First-principles data

tetragonal SiS₂ in No. 122 (ε = -4.5% along [001], all other strain components zero) was studied in HSEsol, where its calculated lowest direct band-gap energy E_dir equals 3.996 eV.

Pd₃Mg in No. 139 was studied in HSE12s, where its cell volume per atom equals 15.3 Å3/atom.

Within GGA-PBEsol, NbPt in No. 51 (under uniaxial strain of +1.6% in the [001] direction) (remark: without LO-TO splitting) is found to have a top zone-centre optical mode of 212 cm⁻¹.

Within SCAN+rVV10, ScZn3InO6 in R3m (at 8 GPa) is found to have a calculated energy gap of 1.85 eV.

CaY3Pt4Cd2 in C2 was studied in r2SCAN+SOC (remark: doubtful: it includes the strain energy of another functional's geometry), where its formation energy from the elements equals -1.00 eV per atom.

Within r²SCAN, ScHfAl in No. 129 is found to have an out-of-plane (c-axis) ρλ product of 24.41 10⁻¹⁶ Ω m².

YAlCO in No. 166 was studied in SevenNet-l3i5+D3(BJ) (machine-learned potential) (remark: without LO-TO splitting), where its top zone-centre optical mode equals 716 cm⁻¹.

MgZnPoTe in Cc was studied in r²SCAN, where its electron band mass equals 0.11 mₑ.